Hf2Zr3Se10 (C2/m, no. 12), two-dimensional structure, N = 2 layers / TASK / CBM depth below vacuum 4.8 eV
GeSbTe (Pnna), sheet, 1 layer / r²SCAN / CBM depth below vacuum 3.7 eV
CsNa2CuS2 (100) (I4/mmm, no. 139), film 4.9 angstroms in thickness / HSE / CBM depth below vacuum 1.5 eV
AuGaS2 (010) (Cc, no. 9), film 16.8 angstroms in thickness / HISS / CBM depth below vacuum 3.9 eV
Al3BNP3 (010) (Cm, no. 8), film 5.2 angstroms in thickness / r²SCAN / CBM depth below vacuum 4.9 eV
Sb6SSe3Te5 (Cm, no. 8), two-dimensional structure, 1-layer-thick film / r2SCAN+D3(BJ) (remark: doubtful) / CBM depth below vacuum 4.3 eV
AgZn2BO4 (I-42m), (100) surface, 9.5 Å film / HSE / CBM depth below vacuum 5.1 eV
Sb2AsSe2 (C2/m, no. 12), two-dimensional structure, 1-layer-thick film / HSE06+D3 / CBM depth below vacuum 3.4 eV